Computed values

| formula | case | theory | remark | per-cell gain in infrared absorption intensity, given as that of one equally tall line [km/mol] |
|---|---|---|---|---|
| hydroxylated α-Al2O3(0001) slab bearing 15.3 bridging OH per square nanometer of surface | gain peak (mostly the bend of OH bonded to two Al and Hf; the higher in wavenumber of 2 such) in the infrared difference spectrum (after less before, reacting groups only, field normal to the surface, 20 cm-1 line width) of the step O-H* + HfI4 → O-HfI3* + HI, supercell cross-section 1.4 nm² | r2SCAN+rVV10 | not checked against measurements; the product may have lower forms | 77 |
| (110)-oriented silicon with hydrogen surface termination outside the reaction site | gain peak (mostly the symmetric Si-H stretch of SiH2 bonded to Cl and Si) in the infrared difference spectrum (after less before, reacting groups only, field normal to the surface, 20 cm-1 line width) of the step SiH2Cl2(g) → SiH2Cl* + Cl* (at two bonded surface atoms (bare Si and bare Si)), supercell cross-section 1.3 nm² | r2SCAN+rVV10 | not checked against measurements; this method's intensities are noisy on Si and Ge, and weak ones by twofold or more; the product may have lower forms | 2.0 |
| α-cristobalite SiO2(101) with a single-silanol density of 4.9 nm⁻² | gain peak (mostly the N-C stretch of CH2 bonded to C and N) in the infrared difference spectrum (after less before, reacting groups only, field normal to the surface, 20 cm-1 line width) of the step O-H* + Hf(NEtMe)4 → O-Hf(NEtMe)3* + HNEtMe, supercell cross-section 1.6 nm² | r2SCAN+rVV10 | not checked against measurements; the product may have lower forms | 26 |
| β-Si3N4(0001) with NH2 and NH coverages of 6.0 and 6.0 nm⁻² | gain peak (mostly the twist of NH2 bonded to two Si; the lower in wavenumber of 2 such) in the infrared difference spectrum (after less before, reacting groups only, field normal to the surface, 20 cm-1 line width) of the step N-MoF5* + NH3 → N-MoF4(NH2)* + HF (earlier: MoF6 binds at N-H and loses F as HF; one surface proton had also moved), supercell cross-section 1.5 nm² | r2SCAN+rVV10 | not checked against measurements; the product may have lower forms | 140 |
| hydroxylated monoclinic HfO2(-111) slab carrying 2.3 bridging and 2.3 terminal OH groups per square nanometer | gain peak (mostly the antisymmetric C-H stretch of CH3 bonded to C) in the infrared difference spectrum (after less before, reacting groups only, field normal to the surface, 20 cm-1 line width) of the step OH* + EtSH → SEt* + H2O, supercell cross-section 1.3 nm² | r2SCAN+rVV10 | not checked against measurements; the product may have lower forms | 21 |
| saturated AlN(10-10) with one Al–NH2 bond per topmost Al and one N–H bond per topmost N | gain peak (mostly the antisymmetric deformation of CH3 bonded to C) in the infrared difference spectrum (after less before, reacting groups only, field normal to the surface, 20 cm-1 line width) of the step N-H* + Hf(NEtMe)4 → N-Hf(NEtMe)3* + HNEtMe, supercell cross-section 0.9 nm² | r2SCAN+rVV10 | not checked against measurements; noisy force constants; the product may have lower forms | 4.0 |
| OH/H-terminated Ge(100)-(2×1) (one of each per dimer, all OH on the same side of the dimer row) | gain peak (mostly the O-H stretch of OH bonded to Ge and Hf) in the infrared difference spectrum (after less before, reacting groups only, field normal to the surface, 20 cm-1 line width) of the step O-H* + HfCl4 → O-HfCl3* + HCl, supercell cross-section 1.3 nm² | r2SCAN+rVV10 | not checked against measurements; this method's intensities are noisy on Si and Ge, and weak ones by twofold or more; the product may have lower forms | 20 |